Computed values

When a vacancy of Pt beside an adatom of H in free-standing monolayer 1T-PtSe2 is calculated with hybrid DFT (HSE06) (remark: the same atoms are lower as another defect; such sites, shapes and spins missed their lab check), the z(H) − z(outer atomic plane), charge state q = +1 is 1.27 angstrom, the Bader partial charge on the H atom, cell charge +1 is -0.06 e, the total spin magnetisation (q = 0) is 1 μ_B, the nearest-neighbour H–Se distance in charge state 0 is 1.49 angstrom, the z(H) − z(outer atomic plane), charge state q = 0 is 1.13 angstrom and the Bader partial charge on the H atom, cell charge 0 is -0.09 e.